At the r2SCAN level, ZnSr2O2BrCl [I4mm] shows an energy above hull of 15 meV/atom, a cohesive energy of 4.38 eV/atom and a density of 4.80 g/cm³.